{"compound": "Sn3GeTe4Se4", "system": "sheet", "method": "HSEsol", "remark": "doubtful: this k-mesh is coarse for a metal", "work function [eV]": 5.21}
{"compound": "marcasite-type RuTe2", "space_group": "Pnnm", "system": "(100) surface, 10.7 Å film", "method": "DFT (PBE)", "surface energy [J/m²]": 1.28}
{"compound": "In3GaAs2P2", "space_group": "#38", "method": "r2SCAN meta-GGA", "volume [Å³ per atom]": 25.6}
{"compound": "VSi2", "system": "(0001)-oriented slab, ~11 Å thick", "method": "DFT (PBEsol)", "remark": "doubtful", "lattice constant a [Å]": 4.526, "lattice constant b [Å]": 7.839, "mean distance to the nearest neighbour [Å]": 2.471, "height between the outermost atoms [Å]": 8.577}